[MACE-MPA-0 (machine-learned potential)] Pt2Au3Ag2 [C2/m, No. 12], (001) face, slab thickness = 17.0 Å: E_surf = 0.8 J m-2
[MACE-MPA-0 (machine-learned potential)] arsenopyrite-type iridium pernitride, (001) face, slab thickness = 4.6 Å (remark: doubtful): E_surf = 0.6 J m-2
[r²SCAN] orthorhombic palladium monosilicide, (110) face, slab thickness = 7.3 Å: E_surf = 1.4 J m-2
[MEAM (force field)] cobalt [P6/mmm, No. 191], (0001) face, slab thickness = 10.4 Å: E_surf = 1.9 J m-2 [lab value: Co (Fm-3m): mean surface energy = 1.95 J/m² (solid-vapour, near melting point)]
[r²SCAN] TiPt4 [Imma, No. 74], (001) face, slab thickness = 14.0 Å: E_surf = 1.9 J m-2
[SOGGA] Sn2Si7C [R3m, No. 160], (11-20) face, slab thickness = 7.7 Å (remark: doubtful: it includes the strain energy of another functional's geometry): E_surf = 1.3 J m-2
[r²SCAN] Ba3GeO [Pnma, No. 62], (001) face, slab thickness = 11.2 Å: E_surf = 0.5 J m-2
[r²SCAN] Y3CoTe [P2_1/m, No. 11], (010) face, slab thickness = 3.9 Å (remark: doubtful: it includes the strain energy of another functional's geometry): E_surf = 1.1 J m-2
[non-SCC DFTB (tight binding)] silicon carbide [Amm2, No. 38], (010) face, slab thickness = 6.3 Å: E_surf = 2.1 J m-2 [lab value: SiC (hexagonal, P63mc): mean surface energy = 3 J/m²]
[TM] TiNi3 [I4/mmm], (100) surface, 5.3 Å film (remark: doubtful: it includes the strain energy of another functional's geometry): E_surf = 3.0 J m-2
[HSE] Ti2CoGa3 [P6_3/mmc, No. 194], (10-10) face, slab thickness = 8.7 Å (remark: doubtful: it includes the strain energy of another functional's geometry): E_surf = 1.5 J m-2
[r²SCAN] Pt2Ag [P2_1/m, No. 11], (001) face, slab thickness = 8.3 Å: E_surf = 1.5 J m-2
[r2SCAN+rVV10] Y2Rh2Zn [C2/c, No. 15], (100) face, slab thickness = 9.5 Å: E_surf = 1.6 J m-2
[TM] TiPt [Pnma, No. 62], (001) face, slab thickness = 8.2 Å (remark: doubtful: it includes the strain energy of another functional's geometry): E_surf = 2.5 J m-2
[MACE-MPA-0 (machine-learned potential)] MgHfCuZn [F-43m, No. 216], (110) face, slab thickness = 4.5 Å: E_surf = 1.1 J m-2
[GAM] CoAg2Cu3 [P-3m1, No. 164], (11-20) face, slab thickness = 8.0 Å (remark: doubtful: it includes the strain energy of another functional's geometry): E_surf = 1.0 J m-2
[r²SCAN] CaMgAuIn [C2/m, No. 12], (110) face, slab thickness = 8.2 Å: E_surf = 1.0 J m-2
[r²SCAN] MgLaNi2P2 [P-3m1], (11-20) surface, 5.9 Å film: E_surf = 1.4 J m-2
[PET-OMAD-S (machine-learned potential)] LaPdZnGe2 [I-4m2], (100) surface, 6.3 Å film (remark: doubtful: the cell's symmetry or starting geometry may have kept it from a lower structure): E_surf = 1.1 J m-2
[r²SCAN] Ru4Ni [Immm, No. 71], (010) face, slab thickness = 7.4 Å: E_surf = 3.1 J m-2
[GGA-PBEsol] MgPdF6 [R-3, No. 148], (10-10) face, slab thickness = 7.2 Å: E_surf = 1.1 J m-2
[SevenNet-l3i5 (machine-learned potential)] Ba2TmCu3O6 [P4/mmm, No. 123], (101) face, slab thickness = 3.6 Å: E_surf = 0.7 J m-2
[BEEF-vdW] Ag3Zn2F8 [C2/m, No. 12], (110) face, slab thickness = 11.1 Å (remark: doubtful: it includes the strain energy of another functional's geometry): E_surf = 0.2 J m-2
[LDA] Co2ZnSi [P4/mmm], (110) surface, 11.4 Å film (remark: doubtful: it includes the strain energy of another functional's geometry): E_surf = 2.3 J m-2
[PET-MAD-S 1.6 (machine-learned potential)] TiWN2 [P3m1, No. 156], (11-20) face, slab thickness = 6.1 Å: E_surf = 1.5 J m-2
[HSE] Ag2ZnF5 [Cmcm, No. 63], (001) face, slab thickness = 5.3 Å (remark: doubtful: it includes the strain energy of another functional's geometry): E_surf = 0.2 J m-2
[HSE] AgCuIn2Te4 [I-42m], (100) surface, 6.3 Å film: E_surf = 0.6 J m-2
[HISS] Ba2TaAs3 [Cmcm], (100) surface, 6.4 Å film (remark: doubtful: it includes the strain energy of another functional's geometry): E_surf = 0.6 J m-2
[r²SCAN] Ag2H2F5 [Immm], (010) surface, 7.2 Å film: E_surf = 0.2 J m-2
[HSE] rocksaline MgMoN2, (11-20) face, slab thickness = 7.2 Å (remark: doubtful: it includes the strain energy of another functional's geometry): E_surf = 3.4 J m-2
[MACE-MPA-0 (machine-learned potential)] Ti4TaRu5 [P4/mmm, No. 123], (110) face, slab thickness = 6.5 Å: E_surf = 2.3 J m-2
[BEEF-vdW] IrPtGe2 [P2_1/m, No. 11], (001) face, slab thickness = 12.4 Å (remark: doubtful: it includes the strain energy of another functional's geometry): E_surf = 1.4 J m-2